DFT results

Formula  Symmetry  Functional  Remark  Volume per atom [Å³/atom]
hexagonal Zr₆FeGaSn  P6̄  PET-OMat-S (machine-learned potential)  -  21
trigonal YAgTe₂  P3̄m1  MACE-MPA-0 (machine-learned potential)  -  29
trigonal Hg₃In₂GaTe₃I₃  P31m  HSE06+D3(BJ)  -  34
orthorhombic ScInN₂  Pmma  PBEsol  -  12
LaCdGa3  F222  r2SCAN  -  21
HfZrSe4I4  P1  r2SCAN+D3(BJ)  -  32
tetragonal Ti₂PtNi₂  P4/mbm  PBEsol  -  13
Hf3Nb3CoSb2  P-62m  HSE06  -  19
HfAuAl  P-6m2  MS1  -  18
Co3Pd  P63/mmc  MACE-MPA-0 (machine-learned potential)  -  12
monoclinic HgZnSSe  Cm  vdW-DF-C09  -  25
monoclinic Ge₂PN₃  P2₁  PBEsol  -  12
monoclinic Cd₅SSe₂Te₂  Cm  r2SCAN  -  30
orthorhombic Zr₂ZnGa  Fmmm  MACE-MPA-0 (machine-learned potential)  doubtful  19
rhombohedral W₂Co₃Cu₃  R32  EAM (force field)  -  13
monoclinic Ge₂Si  P2/m  PBEsol  -  22